Computed values

When conduction electrons in wurtzite MgSe (space group P63mc) is calculated with PBEsol on HSE06 bands, the drift mobility at 300 K is 300 cm²/(V s), the weighted mobility μw at 300 K is 29 cm²/(V s), the diffusion coefficient D at 300 K is 7.8 cm²/s, the momentum scattering time (300 K) is 37 fs, the acoustic phonon contribution to resistivity (to the nearest 5%) is 15 and the transport effective mass at 300 K is 0.22 m₀.
When holes in the valence band of wurtzite CdSe (space group P63mc) is calculated with PBEsol on HSE06 bands+SOC, the drift mobility along the a axis at 300 K is 52 cm²/(V s) and the μ_drift (∥ c, 300 K) is 40 cm²/(V s).
When conduction electrons in chalcopyrite CdSnP2 is calculated with PBEsol on HSE06 bands, the drift mobility at 300 K is 5500 cm²/(V s), the weighted mobility μw at 300 K is 150 cm²/(V s), the diffusion coefficient D at 300 K is 140 cm²/s, the momentum scattering time (300 K) is 300 fs, the acoustic phonon contribution to resistivity (to the nearest 5%) is 0.00 and the transport effective mass at 300 K is 0.097 m₀.
When conduction electrons in wurtzite ZnS is calculated with PBEsol on HSE06 bands, the drift mobility at 300 K is 460 cm²/(V s), the weighted mobility μw at 300 K is 42 cm²/(V s), the diffusion coefficient D at 300 K is 12 cm²/s, the momentum scattering time (300 K) is 56 fs, the acoustic phonon contribution to resistivity (to the nearest 5%) is 0.00 and the transport effective mass at 300 K is 0.21 m₀.
When conduction electrons in alpha-GeS is calculated with PBEsol on HSE06 bands+SOC, the drift mobility along the a axis at 300 K is 38 cm²/(V s), the b-axis drift mobility (300 K) is 46 cm²/(V s) and the μ_drift (∥ c, 300 K) is 58 cm²/(V s).
When conduction electrons in MgZn7Se8 (space group F-43m) is calculated with PBEsol on HSE06 bands, the drift mobility at 300 K is 660 cm²/(V s), the weighted mobility μw at 300 K is 35 cm²/(V s), the diffusion coefficient D at 300 K is 17 cm²/s, the momentum scattering time (300 K) is 56 fs, the acoustic phonon contribution to resistivity (to the nearest 5%) is 0.00 and the transport effective mass at 300 K is 0.15 m₀.
When conduction electrons in Al4Sb3As (space group P-43m) is calculated with PBEsol on HSE06 bands+SOC, the drift mobility at 300 K is 2500 cm²/(V s), the weighted mobility μw at 300 K is 200 cm²/(V s), the diffusion coefficient D at 300 K is 65 cm²/s, the momentum scattering time (300 K) is 280 fs, the acoustic phonon contribution to resistivity (to the nearest 5%) is 0.00 and the transport effective mass at 300 K is 0.20 m₀.
When electrons in chalcopyrite CuBSe2 (space group I-42d) is calculated with PBEsol on HSE06 bands+SOC, the drift mobility along the a axis at 300 K is 860 cm²/(V s) and the μ_drift (∥ c, 300 K) is 530 cm²/(V s).
When conduction electrons in ilmenite-type ZnTiO3 is calculated with PBEsol on HSE06 bands (remark: At their thermal speed the carriers would travel less than 0.5 nm between collisions, so transport in bands, which the calculation assumes, doesn't hold), the drift mobility at 300 K is 3.2 cm²/(V s), the weighted mobility μw at 300 K is 160 cm²/(V s), the diffusion coefficient D at 300 K is 0.083 cm²/s, the momentum scattering time (300 K) is 5.9 fs, the acoustic phonon contribution to resistivity (to the nearest 5%) is 5 and the transport effective mass at 300 K is 3.3 m₀.
When conduction electrons in Li2TaNbO6 (space group R3) is calculated with PBEsol on HSE06 bands+SOC (remark: The mobility isn't shown to be converged with the carriers' mesh of wavevectors; The conductivity mass isn't shown to be converged with the carriers' mesh of wavevectors), the drift mobility along the a axis at 300 K is 5.6 cm²/(V s) and the μ_drift (∥ c, 300 K) is 9.3 cm²/(V s).
When electrons in 1T-PtS2 (space group P-3m1) is calculated with PBEsol on HSE06 bands+SOC (remark: The power factor isn't converged with the carriers' mesh of wavevectors), the drift mobility along the a axis at 300 K is 520 cm²/(V s) and the μ_drift (∥ c, 300 K) is 490 cm²/(V s).
When holes in the valence band of beta-GaS is calculated with PBEsol on HSE06 bands, the drift mobility at 300 K is 61 cm²/(V s), the weighted mobility μw at 300 K is 74 cm²/(V s), the diffusion coefficient D at 300 K is 1.6 cm²/s, the momentum scattering time (300 K) is 19 fs, the acoustic phonon contribution to resistivity (to the nearest 5%) is 10 and the transport effective mass at 300 K is 0.56 m₀.
We ran PBEsol on HSE06 bands+SOC on holes in the valence band of CdZnTe2 (space group P-4m2) and found that its drift mobility at 300 K is 160 cm²/(V s), its weighted mobility μw at 300 K is 38 cm²/(V s), its diffusion coefficient D at 300 K is 4.1 cm²/s, its momentum scattering time (300 K) is 45 fs, its acoustic phonon contribution to resistivity (to the nearest 5%) is 5 and its transport effective mass at 300 K is 0.49 m₀.
We ran PBEsol on HSE06 bands+SOC on holes in the valence band of ferroelectric LiNbO3 (remark: The power factor isn't converged with the carriers' mesh of wavevectors; At their thermal speed the carriers would travel less than 0.5 nm between collisions, so transport in bands, which the calculation assumes, doesn't hold) and found that its drift mobility at 300 K is 4.0 cm²/(V s), its weighted mobility μw at 300 K is 48 cm²/(V s), its diffusion coefficient D at 300 K is 0.10 cm²/s, its momentum scattering time (300 K) is 6.9 fs, its acoustic phonon contribution to resistivity (to the nearest 5%) is 15 and its transport effective mass at 300 K is 3.1 m₀.
When conduction electrons in 3R-MoSe2 (space group R3m) is calculated with PBEsol on HSE06 bands+SOC (remark: The mobility isn't shown to be converged with the carriers' mesh of wavevectors; The power factor isn't converged with the carriers' mesh of wavevectors), the drift mobility along the a axis at 300 K is 290 cm²/(V s) and the μ_drift (∥ c, 300 K) is 380 cm²/(V s).
When conduction electrons in hexagonal Li2O2 (space group P63/mmc) is calculated with PBEsol on HSE06 bands, the drift mobility along the a axis at 300 K is 12 cm²/(V s) and the μ_drift (∥ c, 300 K) is 54 cm²/(V s).
We ran PBEsol on HSE06 bands on electrons in chalcopyrite ZnSiP2 (space group I-42d) and found that its drift mobility along the a axis at 300 K is 890 cm²/(V s) and its μ_drift (∥ c, 300 K) is 310 cm²/(V s).
We ran PBEsol on HSE06 bands on conduction electrons in β-Si3N4 (space group P63/m) and found that its drift mobility at 300 K is 210 cm²/(V s), its weighted mobility μw at 300 K is 130 cm²/(V s), its diffusion coefficient D at 300 K is 5.4 cm²/s, its momentum scattering time (300 K) is 59 fs, its acoustic phonon contribution to resistivity (to the nearest 5%) is 30 and its transport effective mass at 300 K is 0.49 m₀.
We ran PBEsol on HSE06 bands+SOC on holes in the valence band of B3 ZnO and found that its drift mobility at 300 K is 22 cm²/(V s), its weighted mobility μw at 300 K is 99 cm²/(V s), its diffusion coefficient D at 300 K is 0.57 cm²/s, its momentum scattering time (300 K) is 21 fs, its acoustic phonon contribution to resistivity (to the nearest 5%) is 25 and its transport effective mass at 300 K is 1.7 m₀.
We ran PBEsol on HSE06 bands+SOC on conduction electrons in Bi2O2Se (space group I4/mmm) (remark: The power factor isn't converged with the carriers' mesh of wavevectors) and found that its drift mobility at 300 K is 310 cm²/(V s), its weighted mobility μw at 300 K is 31 cm²/(V s), its diffusion coefficient D at 300 K is 8.0 cm²/s, its momentum scattering time (300 K) is 35 fs, its acoustic phonon contribution to resistivity (to the nearest 5%) is 0.00 and its transport effective mass at 300 K is 0.20 m₀.
When electrons in ZrO2 (space group P42/nmc) is calculated with PBEsol on HSE06 bands, the drift mobility along the a axis at 300 K is 41 cm²/(V s) and the μ_drift (∥ c, 300 K) is 19 cm²/(V s).
We ran PBEsol on HSE06 bands+SOC on holes in the valence band of 6H-SiC and found that its drift mobility at 300 K is 130 cm²/(V s), its weighted mobility μw at 300 K is 370 cm²/(V s), its diffusion coefficient D at 300 K is 3.4 cm²/s, its momentum scattering time (300 K) is 92 fs, its acoustic phonon contribution to resistivity (to the nearest 5%) is 30 and its transport effective mass at 300 K is 1.3 m₀.
We ran PBEsol on HSE06 bands+SOC on holes in the valence band of Ga3AlN4 (space group Cm) and found that its drift mobility at 300 K is 51 cm²/(V s), its weighted mobility μw at 300 K is 150 cm²/(V s), its diffusion coefficient D at 300 K is 1.3 cm²/s, its momentum scattering time (300 K) is 50 fs, its acoustic phonon contribution to resistivity (to the nearest 5%) is 30 and its transport effective mass at 300 K is 1.7 m₀.
When conduction electrons in delafossite CuInO2 is calculated with PBEsol on HSE06 bands, the drift mobility along the a axis at 300 K is 190 cm²/(V s) and the μ_drift (∥ c, 300 K) is 180 cm²/(V s).
We ran PBEsol on HSE06 bands on conduction electrons in rutile GeO2 and found that its drift mobility at 300 K is 410 cm²/(V s), its weighted mobility μw at 300 K is 59 cm²/(V s), its diffusion coefficient D at 300 K is 11 cm²/s, its momentum scattering time (300 K) is 65 fs, its acoustic phonon contribution to resistivity (to the nearest 5%) is 5 and its transport effective mass at 300 K is 0.28 m₀.